Compound, Symmetry, Case, Theory, Remark, Result
CdPbSeTe, "P3m1, No. 156", at p = 3 GPa, HSE06+D3(BJ), -, calculated energy gap 0.35 eV
MoNb2Ru3, "P4/mmm, No. 123", -, DFT-r2SCAN, -, ρ 10.51 g/cm3; average nearest-neighbor distance ⟨dNN⟩ 2.712 Å; lattice constant a 2.956 Å; c 10.58 Å; mean distance between the molybdenum site and the 8 closest atoms 2.690 Å
C4CuN3, "Ima2, No. 46", -, r²SCAN+D3(BJ), doubtful: it relaxed to a cell whose proportions differ from the given one's by over 8%, calculated minimum direct band gap 2.902 eV
ε1-Cu3Ge, "Pmmn, No. 59", -, vdW-DF-cx, -, volume 12.5 A^3/atom
CdSnGeZnO4, Pm, -, DFT-HSE06, -, calculated energy gap 1.68 eV
Ga2MgTe4, "I-4, No. 82", -, DFT-r2SCAN, -, volume 32.7 A^3/atom
Au2B, "Pnnm, No. 58", -, AM05, -, density of electronic states g(E) within roughly 0.2 eV on either side of the Fermi level 0.326 states/eV per atom
AlLaPd2, "R-3m, No. 166", -, DFT-r2SCAN, -, ΔEf -0.91 eV per atom
B2NP, I-42d, -, PET-MAD-S 1.6 (machine-learned potential), -, bulk modulus B 238 GPa
ZrAuAl2, P4/mmm, -, optB88-vdW, -, density of electronic states g(E) within roughly 0.2 eV on either side of the Fermi level 0.418 states/eV per atom; mean carrier speed at the Fermi energy 5.752 10⁵ m/s
CSiTa2, "R-3m, No. 166", -, PET-MAD-S 1.6 (machine-learned potential), doubtful: the cell is unstable against strain in DFT, C44 86.29 GPa; Poisson's ratio (Voigt–Reuss–Hill average) 0.328; aggregate compressional wave velocity VP 5.083 km s⁻¹; S-wave velocity of the polycrystalline material 2.573 km s⁻¹; Debye temperature derived from elastic moduli 358.6 K
ZnIn3AsS4, P1, -, DFT-PBEsol, -, hole effective mass (harmonic mean over directions) 0.375 mₑ; Voigt–Reuss–Hill shear modulus 18.51 GPa; E_VRH 46.13 GPa; Poisson's ratio (Voigt–Reuss–Hill average) 0.246; aggregate compressional wave velocity VP 3.485 km s⁻¹
CsKSe, "P4_2/mmc, No. 131", -, DFT-PBEsol, -, hole effective mass (harmonic mean over directions) 1.722 mₑ; Voigt–Reuss–Hill shear modulus 5.05 GPa; E_VRH 13.66 GPa; C11 23.18 GPa; C12 13.41 GPa
Cu6GaZn, "P-6m2, No. 187", -, DFT-HSE06, -, density of electronic states g(E) within roughly 0.2 eV on either side of the Fermi level 0.216 states/eV per atom
C2N3Ru2W3, "P-6m2, No. 187", -, DFT-r2SCAN, -, volume 10.2 A^3/atom
ClHIK, "Pm, No. 6", -, DFT-PBEsol, -, lowest optical phonon frequency at Γ (imaginary shown as negative) 45.46 1/cm; average high-frequency dielectric constant 2.589; isotropically averaged refractive index n(λ → ∞) 1.609